A Zn atom (bonded to 4 O at 1.90 to 2.14 Å) in In-Zn-O in the amorphous phase (In:Zn at. ratio 1:2) (quenched structure 5, no defects) was studied in HSE06 on r2SCAN geometries (remark: such values missed their lab check; a learned potential made the glass), where its ⁶⁷Zn C_Q equals 26.3 MHz.
Within HSE06 on r2SCAN geometries, a Zn atom (bonded to 4 O; 3.34 Å from the defect) at an O vacancy holding two H (charge 0; as two H on metals; the missing O was bonded to 2 In and 2 Zn; nearest metals Zn at 2.1 Å, Zn at 2.1 Å, In at 2.2 Å, In at 2.8 Å and Zn at 3.2 Å) in amorphous In-Zn oxide (In:Zn = 1:5) (remark: such values missed their lab check; a learned potential made the glass) is found to have a ⁶⁷Zn C_Q of 16.6 MHz.
A Zn atom (bonded to 4 O; 3.40 Å from the defect) at an O vacancy (charge +2; the missing O was bonded to 4 Zn; nearest metals Zn at 2.1 Å, Zn at 2.4 Å, Zn at 2.5 Å, Zn at 2.5 Å and Zn at 3.0 Å) in amorphous Ga-Zn oxide (Ga:Zn = 1:5) was studied in r²SCAN (remark: such values missed their lab check; a learned potential made the glass), where its ⁶⁷Zn C_Q equals -16.8 MHz and its electric field gradient asymmetry parameter equals 0.74.
A Zn atom (bonded to 4 O; 3.92 Å from the defect) at an O vacancy (charge 0; the missing O was bonded to 4 Zn; nearest metals Zn at 1.6 Å, Zn at 1.8 Å, Zn at 1.9 Å, Zn at 2.1 Å and Zn at 3.5 Å) in amorphous In-Zn oxide (In:Zn = 1:3) was studied in LAK on r2SCAN geometries (remark: such values missed their lab check; a learned potential made the glass), where its ⁶⁷Zn C_Q equals 26.4 MHz.
A Zn atom (bonded to 4 O; 4.00 Å from the defect) at an O vacancy (charge +2; the missing O was bonded to 1 Ga and 2 Zn; nearest metals Zn at 1.8 Å, Ga at 2.4 Å, Zn at 2.5 Å, Zn at 2.7 Å and Ga at 2.8 Å) in amorphous In-Ga-Zn oxide (In:Ga:Zn = 1:3:6) was studied in LAK on r2SCAN geometries (remark: such values missed their lab check; a learned potential made the glass; includes a lasting rearrangement of the glass), where its ⁶⁷Zn C_Q equals -23.8 MHz.
Within LAK on r2SCAN geometries, a Zn atom (bonded to 4 O; 3.21 Å from the defect) at an O vacancy holding one H (charge -1; as H on metal; the missing O was bonded to 4 Zn; nearest metals Zn at 1.8 Å, Zn at 1.8 Å, Zn at 2.0 Å, Zn at 2.2 Å and Ga at 3.1 Å) in Ga-Zn-O in the amorphous phase (Ga:Zn at. ratio 1:2) (remark: such values missed their lab check; a learned potential made the glass; it may ionize in a larger cell; metals trap two of the electrons, and in HSE06 such forms are almost never as stable as charge +1) is found to have a ⁶⁷Zn C_Q of 30.7 MHz.